Simulation summary

Q: What does DFT (r2SCAN) give for Bi₃S₂Sc₆Te in C2/m?
A: The formation energy is -1.29 eV per atom.

Q: What does PET-OMAD-S (machine-learned potential) give for PdPt₄Zr(010) surface in Cmcm (thickness t = 5.9 Å)?
A: The surface energy is 2.32 J/m².

Q: What does DFT (r2SCAN) give for FePdPt₄ in P4/mmm (remark: doubtful; without LO-TO splitting)?
A: The highest zone-center phonon frequency is 258 cm⁻¹.

Task: estimate the DFT (PBEsol) result for Ag₃CaSr in Cmcm.
Answer: formation energy -0.27 eV per atom

Task: estimate the hybrid DFT (HSE06) result for Ba₃O₆Ti₂(101) surface in I4/mmm (thickness t = 3.9 Å).
Answer: density of states within about 0.2 eV of the Fermi level 0.583 states/eV per atom

Q: What does optB88-vdW give for a neutral Cu-on-In antisite (Cu_In) (site 3 of 3) in CuIn₅Pd₆ in C2/m (periodic cell with 24 atoms)?
A: The density of states within about 0.4 eV of the Fermi level is 0.378 states/eV per atom.

Q: What does HSEsol+SOC give for NiPbTh(110) surface in F4̄3m (thickness t = 13.9 Å) (remark: doubtful: it includes the strain energy of another functional's geometry)?
A: The surface energy is 1.48 J/m².

Task: estimate the DFT (r2SCAN) result for the (11-20) surface of Sc2GeTe in R3m (4.0 Å film).
Answer: electron affinity 3.91 eV

Task: estimate the hybrid DFT (HSE06) result for CdO₆Sr₂Te(010) surface in C2/m (thickness t = 8.6 Å).
Answer: electron affinity 4.19 eV

Q: What does vdW-DF3-opt1 give for a film, in (112̄0) orientation, of AsAuBi₂ (thickness t ≈ 10 Å (ordered-cell indices), Ag substitution at the outermost Au sites)?
A: The density of states within about 0.2 eV of the Fermi level is 0.440 states/eV per atom.

Q: What does r2SCAN+rVV10 give for the neutral Sr vacancy (V_Sr) (site 1 of 2) in GeSe₄Sr₃ in Pmn2₁ (relative to the pure elements, supercell of 32 atoms) (remark: doubtful: it includes the strain energy of another functional's geometry)?
A: The formation energy is 5.17 eV.

Task: estimate the revPBE0 result for Ti6In2Se in Fm-3m.
Answer: computed band gap 0.26 eV

Q: What does DFT (PBEsol) give for LuBiO4 in C2/c?
A: The mean electron effective mass is 0.24 electron masses.

Q: What does rev-vdW-DF2 give for a sheet of CdSnSeTe in R3m (1 layer) (remark: doubtful)?
A: The electron affinity is 4.69 eV.

Q: What does PET-OMat-S (machine-learned potential) give for Co2Ni3 in I4/mmm?
A: The formation energy is -0.01 eV per atom.

Task: estimate the r2SCAN+rVV10 result for the (11-20) surface of SrCaCu2P2 in P-3m1 (8.0 Å film).
Answer: ionization potential 3.49 eV

Task: estimate the hybrid DFT (HSE06) result for Pd substituting for Y (site 1 of 2) in cubic Y2O3 in Ia-3 (1 in 16).
Answer: computed gap between filled and empty levels 2.536 eV, net spin moment of the cell 1 μB and largest spin moment on one atom 0.586 μB

Q: What does DFT-LDA give for Ga₂InO₆Sc in C2/c?
A: The computed band gap is 2.31 eV.

Q: What does hybrid DFT (HSE06) give for N₈PbY₇ in Fmmm (dopants close together) (remark: doubtful: it includes the strain energy of another functional's geometry)?
A: The interaction energy of the pair (negative for attraction) is -0.003 eV.

Q: What does DFT (PBEsol) give for PbSSeSn(010) surface in Cm (thickness t = 10.6 Å)?
A: The ionization potential is 4.82 eV.

Q: What does HISS give for Hf₂PtS₃Se₃ in Cm?
A: The computed band gap is 1.77 eV.

Q: What does DFT (PBEsol) give for the neutral Al vacancy (Vac_Al) (13-fold site) in Al₃Ni₂V in P4/mmm (periodic cell with 24 atoms)?
A: The density of states within about 0.4 eV of the Fermi level is 0.621 states/eV per atom.

Q: What does HISS give for Co2Sn3 in P63/mmc?
A: The density of states within about 0.2 eV of the Fermi level is 0.355 states/eV per atom.

Q: What does DFT (PBEsol) give for BiO₅PPb in P1̄?
A: The mean electron effective mass is 0.66 electron masses.

Q: What does DFT (PBEsol) give for Cd₄HgSeTe₄ in I4̄?
A: The shear modulus (Hill average) is 14.36 GPa, the Young's modulus (Hill average) is 38.80 GPa, the elastic constant C11 is 59.02 GPa and the elastic constant C12 is 33.35 GPa.

Task: estimate the DFT-LDA result for the (0001) surface of Ag3Sn in P63/mmc (4.7 Å film) (remark: doubtful: it includes the strain energy of another functional's geometry).
Answer: surface energy 0.95 J/m²

Q: What does hybrid DFT (HSE06) give for Ge₄La₄PbSn in P4/m?
A: The computed band gap is 0.00 eV.

Task: estimate the DFT (r2SCAN) result for CoNiSi₃Ta(112̄0) surface in R3m (thickness t = 3.9 Å).
Answer: mean distance to the nearest neighbour 2.257 Å, distance between the film's outermost nuclei 2.042 Å and shortest distance between two atoms 2.225 Å

Task: estimate the DFT (PBEsol) result for the (100) surface of NaBTiO4 in I-4 (4.9 Å film).
Answer: surface energy 0.49 J/m²

Q: What does DFT (PBEsol) give for Mg substituting for Cd in BaPt2Cd4 in P42/mnm (1 in 16)?
A: The density of states within about 0.4 eV of the Fermi level is 0.349 states/eV per atom.

Task: estimate the hybrid DFT (HSE06) result for a N dopant on an O site (N_O) (site 6 of 8) in GeHfO₈Ti₂ in Pmm2 (sublattice concentration 1/32) (remark: doubtful: it includes the strain energy of another functional's geometry).
Answer: substitution energy 4.70 eV

Q: What does DD-r2SCANH give for NaPRb₂ in P6₃/mmc?
A: The computed widest gap near the Fermi level is 1.272 eV and the computed gap between filled and empty levels is 1.272 eV.